First-principles data

amorphous In-Ga-Zn-O (In:Ga:Zn = 5:1:6), O atom (bonded to 3 In and 1 Zn at 1.98 to 2.28 Å), defect-free, quenched sample 3 by r²SCAN with semicore states (remark: such values missed their lab check; a learned potential made the glass) => quadrupole coupling C_Q of ¹⁷O 2.99 MHz
AlH(acac)* → AlH* + acac* on Co(0001), acac: acetylacetonate by r²SCAN+rVV10//rev-vdW-DF2 (remark: this method puts whole depositions too far uphill) => reaction energy (each species adsorbed separately) 1.21 eV
aqueous reaction with reactants HCl and GaCl2(NH2)(H2O) and products NH3 and GaCl3(H2O), undissociated molecules at 1 mol/L in pure water, no explicit solvent by r²SCAN-D4/SMD//B3LYP-D4 (remark: checked against only a few measurements) => Gibbs energy of reaction at 25 °C -6.1 kJ/mol
IGZO (InGaZnO4) [P2/m, #10], zinc divacancy (V_{Zn}–V_{Zn}), with its cations ordered, in its lowest form at each charge by DD-r²SCAN (remark: the pair may not be bound; the supercell may bias an open shell's anisotropy; not checked against measurements) => slope of the formation energy with tensile biaxial strain in the (001) plane (charge -3, Fermi level at the valence band top) -210 meV/%, slope of the formation energy with tensile strain under uniaxial stress along [100] (charge -3, Fermi level at the valence band top) -45 meV/%
polar orthorhombic (Pca21) Hf0.5Zr0.5O2 with Ce on 6.25% of the cation sites, clamped to the polar phase's (001) plane at -2% biaxial strain, in its own lowest orientation, one quasi-random Hf15Zr15Ce2O64 cell by r²SCAN+rVV10 => mean Bader charge of Ce 2.41 e, mean Bader charge of Hf 2.73 e, mean Bader charge of Zr 2.69 e, mean Bader charge of O -1.34 e
6-layer WSe2 with AbA BcB AbA BcB AbA BcB stacking, sites lettered from the bottom, anions in capitals by optB86b-vdW (remark: not checked against measurements) => mean electrostatic potential at layer 2's atoms minus layer 1's (from the bottom) -39.5 mV, mean electrostatic potential at layer 3's atoms minus layer 2's (from the bottom) 48.2 mV, mean electrostatic potential at layer 4's atoms minus layer 3's (from the bottom) -48.0 mV, mean electrostatic potential at layer 5's atoms minus layer 4's (from the bottom) 48.0 mV, mean electrostatic potential at layer 6's atoms minus layer 5's (from the bottom) -57.6 mV
SiH3(NEt2) adsorbed on bare CoSi2(111), ending in a Si-Co-Si trilayer, coverage 0.91 per nm², reacted: split into SiC4H12N (on Co and Si) and H (on Co and Si), 1 Si-H bond opened by vdW-DF2 (remark: not checked against measurements; other products may be lower) => reactive adsorption energy from the gas (negative if exothermic) -0.96 eV
4H-SiC [P63mc], O on C's site next to interstitial H, 4H polytype, charge 0, spin 1/2, on the quasi-cubic site of C, about C1 symmetry, nucleus: Si with 4 C at 1.88 to 1.89 Å, 2.96 Å from the atom with the most spin by DD-PBE0 on HSE06 geometries (remark: this charge is never the stable one; rough, as it's sensitive to the k-mesh; the isotropic part lacks core polarization) => isotropic ²⁹Si hyperfine coupling a -17.8 MHz, axial ²⁹Si hyperfine coupling b (A∥ = a + 2b) -2.02 MHz
bilayer of WSSe (S-W-Se from the bottom) on MoSSe (S-Mo-Se from the bottom) in AbA CaC stacking, sites lettered from the bottom, anions in capitals, strained to a common lattice by rev-vdW-DF2 (remark: not checked against measurements) => valence band maximum relative to the vacuum above -4.650 eV, conduction band minimum relative to the vacuum above -3.573 eV
gas-phase reaction Ta(tBu)Cl4 → TaHCl4 + Me2C=CH2 by transition-state theory on r²SCAN-D4//PBE0-D3(BJ) (remark: not checked against measurements; the saddle lies below the separated products) => log10 of the high-pressure rate constant in s⁻¹ (200 °C) 2.5, log10 of the high-pressure rate constant in s⁻¹ (300 °C) 4.3, log10 of the high-pressure rate constant in s⁻¹ (400 °C) 5.5
NH3* → NH2* + H* on Mo(110) already carrying 12.5 × 10¹⁴ NH/cm², 1.12 nm² cell by rev-vdW-DF2 (remark: this method missed its lab check on clean surfaces' barriers) => activation barrier from the adsorbed reactant 1.03 eV, reverse activation barrier from the separately adsorbed products 1.48 eV, energy of the transition state relative to the gas-phase reactant 0.47 eV, energy of the transition state less that on the clean surface, both relative to the gas 0.82 eV
gas-phase reaction Zr(MeCp)(NMe2)3 → Zr(MeCp)(NMe2)2 + NMe2 by a collision-limit estimate on ωB97M-V//PBE0-D3(BJ) (remark: not checked against measurements) => log10 of an upper bound on the high-pressure rate constant in s⁻¹ (200 °C) -18.1, log10 of an upper bound on the high-pressure rate constant in s⁻¹ (300 °C) -11.5, log10 of an upper bound on the high-pressure rate constant in s⁻¹ (400 °C) -6.8
β-Si3N4(0001) with 6.0 OH and 6.0 NH per nm², carrying the product of Ru(dmbd)(CO)3 → Ru(dmbd)(CO)2* + CO, reaction Ru(dmbd)(CO)2* + H2 → Ru(dmbd)(CO)(H2)* + CO, 1.50 nm² cell, gas at 10 Pa by transition-state theory on ωB97M-V//r²SCAN+rVV10 (remark: not checked against measurements; the adsorbed and transition states count from slightly different forms of the surface; the reference surface relaxed to a lower form; the slab has a lower form) => log10 of the net rate per site in s⁻¹, ignoring competing reactions (150 °C) -13.7, log10 of the net rate per site in s⁻¹, ignoring competing reactions (250 °C) -10.5, log10 of the net rate per site in s⁻¹, ignoring competing reactions (350 °C) -8.3, log10 of the net rate per site in s⁻¹, ignoring competing reactions (450 °C) -6.7
the reaction MoF2* + H* → MoF* + HF* on Mo/N-terminated β-Mo2N(001) by r²SCAN+rVV10//rev-vdW-DF2 (remark: this method puts whole depositions too far uphill) => reaction energy (each species adsorbed separately) 1.85 eV
gas-phase reaction AlH2(vinyl) → AlH + C2H4 by ωB97M-V => magnitude of the transition state's imaginary frequency 1328 cm-1, Al-H distance in the transition state (breaking bond) 1.621 Å, Al-C distance in the transition state (breaking bond) 2.074 Å, C-H distance in the transition state (forming bond) 1.623 Å
bare (110)-oriented tantalum surface, ordered monolayer of the phosphonic acid C10H6F17O3P (R-PO(OH)2 → RPO3H* + ½ H2, R = 1H,1H,2H,2H-perfluorodecyl), 3.72 molecules per nm², 2 per cell by r²SCAN+rVV10 on rev-vdW-DF2 geometries (remark: this kind of calculation missed its lab check; such changes were mostly too negative) => change in work function on coating -1.86 eV